First-principles data

r²SCAN predicts that BaNd2MnSeS4 (space group C2/m, #12) has a volumetric mass density of 5.17 g/cm3 and a formation energy with respect to competing phases of 22 meV atom⁻¹.
r²SCAN predicts that Pb2HfTiO6 (space group P4mm) has a volumetric mass density of 9.02 g/cm3, a formation energy with respect to competing phases of 15 meV atom⁻¹ and a cohesive energy of 6.02 eV per atom.
r²SCAN predicts that Zr3Os4Al (space group R-3m, #166) has a volumetric mass density of 13.30 g/cm3, a cohesive energy of 7.21 eV per atom and a DOS at EF of 0.41 per eV per atom.
r²SCAN+rVV10 gives MgGe3Te4 (space group R3m) a volumetric mass density of 5.85 g/cm3, a formation energy with respect to competing phases of 33 meV atom⁻¹ and a cohesive energy of 3.28 eV per atom.
r²SCAN+U predicts that LiMgVO4 (space group Imma, #74) has a volumetric mass density of 3.47 g/cm3 and a formation energy with respect to competing phases of 7 meV atom⁻¹.
r²SCAN predicts that MgPt2O4 (space group I41/a, #88) has a volumetric mass density of 9.92 g/cm3, a cohesive energy of 4.71 eV per atom and a DOS at EF of 0.455 per eV per atom.
r²SCAN gives YMnCo4 (space group P-6m2, #187) a volumetric mass density of 7.37 g/cm3, a formation energy with respect to competing phases of 26 meV atom⁻¹, a cohesive energy of 4.49 eV per atom and a DOS at EF of 0.53 per eV per atom.
r²SCAN gives MgGa2GeN4 (space group I-4) a volumetric mass density of 5.27 g/cm3, a formation energy with respect to competing phases of 41 meV atom⁻¹ and a cohesive energy of 4.46 eV per atom.
r²SCAN gives NaTaW2Si6N12 (space group P-62m, #189) a volumetric mass density of 6.09 g/cm3, a formation energy with respect to competing phases of 10 meV atom⁻¹ and a cohesive energy of 6.17 eV per atom.
r²SCAN predicts that Y2Ru3Ge (space group R-3m, #166) has a volumetric mass density of 8.60 g/cm3, a formation energy with respect to competing phases of 85 meV atom⁻¹, a cohesive energy of 5.64 eV per atom and a DOS at EF of 0.71 per eV per atom.
r²SCAN predicts that SrCoN (space group Cmcm, #63) has a volumetric mass density of 4.75 g/cm3, a formation energy with respect to competing phases of 34 meV atom⁻¹, a cohesive energy of 4.33 eV per atom and a DOS at EF of 0.23 per eV per atom.
r²SCAN+rVV10 gives HfTi2O6 (space group I41/amd, #141) a volumetric mass density of 5.60 g/cm3, a formation energy with respect to competing phases of 51 meV atom⁻¹ and a cohesive energy of 7.23 eV per atom.
r²SCAN+U predicts that Ba3Mn2O8 (space group R-3m, #166) has a volumetric mass density of 5.33 g/cm3. As measured, it has a density of 5.25 g/cm³.
r²SCAN+rVV10 predicts that Rb12Th6Se19 (space group P1) has a volumetric mass density of 5.16 g/cm3, a formation energy with respect to competing phases of 32 meV atom⁻¹ and a cohesive energy of 4.44 eV per atom.
r²SCAN predicts that GaN (space group P42/mnm, #136) has a volumetric mass density of 5.84 g/cm3, a formation energy with respect to competing phases of 56 meV atom⁻¹ and a cohesive energy of 4.41 eV per atom. Measurements on GaN (P63mc) find a cohesive energy of 206 kcal/mol. Measurements on GaN (zincblende, wurtzite) find a density of 6.1 g/cm³ (300 K).
r²SCAN+rVV10 predicts that Lu3Au3Bi4 (space group I-43d, #220) has a volumetric mass density of 13.15 g/cm3, a formation energy with respect to competing phases of 78 meV atom⁻¹ and a cohesive energy of 4.15 eV per atom.
r²SCAN predicts that h-MgO (space group P63/mmc) has a volumetric mass density of 3.04 g/cm3, a formation energy with respect to competing phases of 62 meV atom⁻¹ and a cohesive energy of 5.19 eV per atom. When MgO (Fm-3m) is measured, the cohesive energy is 5.225 eV per atom. When MgO (magnesia, Fm-3m) is measured, the density is 3.58 g/cm³.
vdW-DF3-opt2 predicts that GaSiAsSe (space group P-6m2, #187) has a volumetric mass density of 4.42 g/cm3 and a formation energy with respect to competing phases of 14 meV atom⁻¹.
r²SCAN predicts that Tl3AlF6 (space group R-3) has a volumetric mass density of 7.28 g/cm3 and a cohesive energy of 4.23 eV per atom.
r²SCAN gives CeHfAsO6 (space group P312, #149) a volumetric mass density of 6.82 g/cm3, a formation energy with respect to competing phases of 149 meV atom⁻¹ and a cohesive energy of 6.18 eV per atom.
r²SCAN+rVV10 predicts that SrSe3 (space group Pca21, #29) has a volumetric mass density of 4.75 g/cm3, a formation energy with respect to competing phases of 48 meV atom⁻¹ and a cohesive energy of 3.66 eV per atom.
r²SCAN gives ScAl20N19 (space group P3m1, #156) a volumetric mass density of 3.22 g/cm3, a formation energy with respect to competing phases of 57 meV atom⁻¹, a cohesive energy of 5.70 eV per atom and a DOS at EF of 0.03 per eV per atom.
r²SCAN+rVV10 predicts that Li2BaGeSe4 (space group I-42m, #121) has a volumetric mass density of 4.41 g/cm3, a formation energy with respect to competing phases of -27 meV atom⁻¹ and a cohesive energy of 3.88 eV per atom. Experimentally, Li2BaGeSe4 (I-42m) has a density of 4.431 g/cm³ (tetragonal, calculated from X-ray cell).
r²SCAN+rVV10 predicts that BiSiTe3 (space group R-3) has a volumetric mass density of 6.12 g/cm3, a formation energy with respect to competing phases of -37 meV atom⁻¹ and a cohesive energy of 3.20 eV per atom.